TaFeB (space group P-62m), (10-10) surface, 10.2 Å film; HSE06 (remark: doubtful); work function: 3.9 eV
Ag3 In3 Zn1(0001) (space group P6$_{3}$/mmc, hexagonal), thickness t = 6.7 Å; r²SCAN+D3(BJ)-ATM; work function: 4.2 eV
Au2 Ga2 Sn1 Sr1(11$\bar{2}$0) (space group P$\bar{3}$m1, trigonal), thickness t = 4.5 Å; HSE06; work function: 3.9 eV
Mg5 Zn1(10$\bar{1}$0) (space group R32, rhombohedral), thickness t = 6.2 Å; HISS; work function: 3.4 eV
Rh1 Ti3(001) (space group Cmcm, orthorhombic), thickness t = 8.8 Å; PBEsol; work function: 4.3 eV
Nb3 Ru1(010) (space group Immm, orthorhombic), thickness t = 9.0 Å; r²SCAN+SOC; work function: 4.4 eV
Co3 Ti1(0001) (space group P6$_{3}$/mmc, hexagonal), thickness t = 6.2 Å; PBEsol+SOC; work function: 4.9 eV
Ta2 W3(10$\bar{1}$1) (space group R$\bar{3}$m, rhombohedral), thickness t = 15.0 Å; r²SCAN+SOC; work function: 3.6 eV
ordered LaPd$_{2}$In$_{0.5}$Al$_{0.5}$(10$\bar{1}$0) (space group P$\bar{3}$m1, trigonal), thickness t = 3.9 Å; WC; work function: 2.8 eV
Cl2 Lu2 Pb1 (space group R$\bar{3}$m, rhombohedral), 2D form, number of layers: 1; rVV10; work function: 3.5 eV
Au2 Pt3, slab cut parallel to the (0001) plane, ~12 Å thick ({111} of the parent cubic lattice), outermost Pt replaced by Pd; HSE06 (remark: doubtful); work function: 5.3 eV
PdNi3GeSi (space group P3m1), (11-20) surface, 5.9 Å film; AM05; work function: 4.6 eV
Co2 In1 Nb2(100) (space group P4/mbm, tetragonal), thickness t = 3.5 Å; vdW-DF; work function: 3.7 eV
Cu1 Sb2 Yb1, slab cut parallel to the (100) plane, with a thickness of about 13 Å; PBEsol; work function: 4.0 eV
B3 C1 V3(001) (space group Cmcm, orthorhombic), thickness t = 4.4 Å; PBEsol; work function: 4.6 eV
Sc4 Zr5(100) (space group I4/mmm, tetragonal), thickness t = 9.5 Å; r2SCAN; work function: 3.2 eV